First-principles data

Within r2SCAN meta-GGA, substitutional S on the Ge site (S_Ge) (next to 1 Ge and 3 Sn) in SnSi2Ge3 (space group P3m1, No. 156) (1-in-12 replacement) is found to have a density of states within about 0.4 eV of the Fermi level of 0.213 states/eV per atom.
Substitutional Al on the Sn site (Al_Sn) (site 8 of 10) in Sn5Ge (space group P1, No. 1) (1-in-20 replacement) was studied in DFT (PBE), where its density of states within about 0.4 eV of the Fermi level equals 0.159 states/eV per atom.
Within DFT (PBE), ordered Sn0.25Si1.25Ge0.5C (space group Pm, No. 6) is found to have a density of states within about 0.4 eV of the Fermi level of 0.203 states/eV per atom and an energy of mixing from SnSi5Ge6 and SnSi5C6 in the Pm structure of 367.4 meV/atom.
Within optB88-vdW, Ti2WSi6 (space group C222, No. 21) is found to have a density of states within about 0.4 eV of the Fermi level of 0.309 states/eV per atom.
Substitutional Zn on the Al site (Zn_Al) in TiNbRu4Al2 (space group R-3m, No. 166) (25% Zn substitution) was studied in r2SCAN meta-GGA (remark: doubtful), where its density of states within about 0.4 eV of the Fermi level equals 0.559 states/eV per atom.
Substitutional Bi on the Sn site (Bi_Sn) in rock-salt SnP (1-in-16 replacement) was studied in r2SCAN+D3(BJ)-ATM+SOC, where its density of states within about 0.4 eV of the Fermi level equals 0.317 states/eV per atom.
Within DFT-LDA, substitutional Zr on the Ti site (Zr_Ti) (site 2 of 3) in TaTi3Si3Ge (space group Pmm2, No. 25) (8.33% Zr-doped, at a (001) biaxial strain of -1.2% (ordered structure's axes)) is found to have a density of states within about 0.4 eV of the Fermi level of 0.574 states/eV per atom.
Substitutional Cu on the Li site (Cu_Li) in LiSr4Mg (space group I422, No. 97) (1-in-4 replacement) was studied in DFT (PBE), where its density of states within about 0.4 eV of the Fermi level equals 0.976 states/eV per atom.
Within PBE+D3(BJ), substitutional Bi on the Te site (Bi_Te) in CdI2-type ZrTe2 (1-in-18 replacement) is found to have a density of states within about 0.4 eV of the Fermi level of 0.394 states/eV per atom.
Within r2SCAN+D3(BJ), substitutional N on the O site (N_O) in tetragonal SnO (1-in-16 replacement) is found to have a density of states within about 0.4 eV of the Fermi level of 0.083 states/eV per atom.
hcp Cu (+2% biaxial strain in the (0001) plane) was studied in DFT (PBEsol), where its density of states within about 0.4 eV of the Fermi level equals 0.318 states/eV per atom.
cubic GeTe (space group Fm-3m, No. 225) was studied in WC, where its density of states within about 0.4 eV of the Fermi level equals 0.127 states/eV per atom.
Within r2SCAN meta-GGA, substitutional Hf on the Zr site (Hf_Zr) (site 2 of 3) in ordered Zr5Al0.5Ga0.5Sn3 (space group P-31m, No. 162) (5% Hf substitution) is found to have a density of states within about 0.4 eV of the Fermi level of 0.588 states/eV per atom.
Substitutional W on the Mo site (W_Mo) in MoAlB MAB phase (space group Cmcm, No. 63) (25% W substitution) was studied in DFT (PBE), where its density of states within about 0.4 eV of the Fermi level equals 0.221 states/eV per atom.
Pb at a substitutional site (Pb_Sb) in gray antimony (Sb) (1-in-32 replacement) was studied in TPSS (remark: doubtful), where its density of states within about 0.4 eV of the Fermi level equals 0.195 states/eV per atom.
A neutral missing Hf atom (V_Hf) in C14 HfAl2 (space group P6_3/mmc, No. 194) (supercell of 36 atoms) was studied in AM05 (remark: doubtful: the average over energy may be far from the value at the Fermi level itself, and can even change the other way), where its density of states within about 0.4 eV of the Fermi level equals 0.360 states/eV per atom.